DFT results

ScYO₂Se (space group P2₁/m, No. 11) by r2SCAN => ε_s 17